Computed values

- non-crystalline InGaZnO₄, O atom (neighbours Ga at 1.87 Å (which has 4 O), Ga at 1.92 Å (3 O), In at 2.32 Å (6 O); 2.63 Å from the defect) at interstitial H (charge -1; as H on metal; nearest metals Ga at 1.6 Å, Zn at 2.0 Å, Ga at 2.8 Å, In at 3.0 Å and Ga at 3.3 Å): r²SCAN (remark: not checked against measurements; a learned potential made the glass; usually not the lowest form at this charge; includes a lasting rearrangement of the glass; without the cell's charged background, about 0.2 eV higher per unit of positive charge; with the core hole its sign may differ) initial-state O 1s core-level binding energy shift relative to the O average in the defect-free film 0.58 eV, ΔE_B(O 1s, initial state) with respect to the same site in the defect-free cell 0.52 eV